Calculated properties

formula  symmetry  case  functional  remark  result
wurtzite GaN  P63mc  Os on Ga's site, in its lowest form at each charge  HSEsol  not checked against measurements  V_rel (q = 0) 3.6 Å3; slope of the defect formation energy versus biaxial strain in the (001) plane (tensile positive) for charge state 0 -125 meV/%; strain derivative of the defect formation energy for uniaxial stress along [100] (tensile strain positive), charge state 0, minimum over defect orientations -60 meV/%; strain derivative of the defect formation energy for uniaxial stress along [100] (tensile strain positive), charge state 0, maximum over defect orientations -5 meV/%
alpha-Al2O3  -  (Ge_Al + Y_Al) complex, minimum-energy configuration at every charge state  DD-r²SCAN  not checked against measurements  relaxation volume for q = -1, EF at the VBM 24.0 Å3; V_rel (q = -1, EF = CBM) 16.0 Å3; dE_f/dε_∥ ((001) biaxial strain, tension positive, charge state -1, EF = E_VBM) -980 meV/%; strain derivative of the defect formation energy for uniaxial stress along [100] (tensile strain positive), charge state -1, EF at the VBM, minimum over defect orientations -355 meV/%; max. dE_f/dε over orientations (uniaxial stress ∥ [100], tensile ε > 0, q = -1, EF = E_VBM) -336 meV/%